crystal, system, method, remark, quadrupole coupling C_Q of ⁷¹Ga [MHz], field-gradient asymmetry η
amorphous In-Ga-O with In:Ga = 1:5, "Ga atom (bonded to 5 O; 3.22 Å from the defect) at interstitial H (charge -1; as a hydroxyl; nearest metals Ga at 2.6 Å, In at 2.7 Å, Ga at 2.8 Å, Ga at 3.1 Å and Ga at 3.2 Å)", DFT-r2SCAN, "such values missed their lab check; a learned potential made the glass; metals trap two of the electrons, and in HSE06 such forms are almost never as stable as charge +1; includes a lasting rearrangement of the glass", 14.7, 0.43